Simulation summary

When SiHI* dissociation to SiI* + H* at the (111) surface of copper is calculated with optB88-vdW//rev-vdW-DF2 (remark: not checked against measurements), the reaction energy (each species adsorbed separately) is 0.11 eV.